Computed values

rhombohedral BaSr2Mn2O8 in #160 was studied in r2SCAN (remark: doubtful: the cell and its end members may not have kept one structure), where its energy of mixing from Ba3Mn2O8 and Sr3Mn2O8 in the R-3m structure equals 16.94 meV/atom.
rhombohedral Ba2SrMn2O8 in #166 was studied in PET-OMat-S (machine-learned potential) (remark: doubtful: the cell and its end members may not have kept one structure), where its energy of mixing from Ba3Mn2O8 and Sr3Mn2O8 in the R-3m structure equals 11.19 meV/atom.